Computed values

At the RPBE on r²SCAN geometries level, a beryllium atom occupying a molybdenum lattice site (BeMo) in cubic Mo3Al (Pm-3n) (remark: not checked against measurements) shows a defect formation energy of dissolved Be, chemical potentials fixed by bulk Be and bulk Mo of 1.59 eV.
At the PBEsol on r²SCAN geometries level, a vanadium atom occupying a tantalum lattice site in hexagonal TaN (P-6m2) (rich limits set by the pure elements or spontaneous vacancies, ignoring other compounds) (remark: not checked against measurements) shows a heat of solution of bulk vanadium at the Ta-rich limit of 0.24 eV and a heat of solution of bulk vanadium at the N-rich limit of -2.43 eV.
According to optB86b-vdW on r²SCAN geometries, Cr on Al's site in Ru2Al3 (I4/mmm) (the lowest of the inequivalent sites) (remark: not checked against measurements) has a defect formation energy of dissolved Cr, chemical potentials fixed by bulk Cr and bulk Al of 1.64 eV.
At the PBEsol on r²SCAN geometries level, interstitial La in amorphous Y2Si2O7 (charge +2, Fermi level at mid-gap, mean over cells' lowest sites) (remark: not checked against measurements; a learned potential made the glass; charge or spin leaves the guest in some cells) shows a heat of solution relative to bulk La of -2.47 eV and an insertion energy relative to an isolated La atom of -7.22 eV.
At the r²SCAN+rVV10 on rescaled r²SCAN geometries level, O bound to the Mo vacancy in tetragonal MoSi2 (I4/mmm) (O next to 3 Si, including the vacancy's formation, O taken from H2O with release of H2, removed Mo referred to the pure element) (remark: not checked against measurements; vacancy energies converge slowly with the cell's size in this crystal) shows a dissolution energy neglecting zero-point vibrations of 4.21 eV and a ΔE_sol (with r2SCAN ZPE correction) of 3.99 eV.
According to optB86b-vdW on r²SCAN geometries, a gallium atom occupying a titanium lattice site (GaTi) in tetragonal Ti2N (P42/mnm) (remark: not checked against measurements) has a defect formation energy of dissolved Ga, chemical potentials fixed by bulk Ga and bulk Ti of 3.10 eV.
At the RPBE on r²SCAN geometries level, an interstitial iridium atom (Ir_i) in tetragonal WSi2 (I4/mmm) (remark: not checked against measurements; may not be converged with the cell's size) shows a heat of solution of Ir from bulk iridium of 4.06 eV.
At the r2SCAN level, Ir on N's site in Ti2CN (I41/amd) (an ordered alloy) (remark: not checked against measurements) shows a heat of solution of iridium (references: bulk Ir, N2) of 7.91 eV.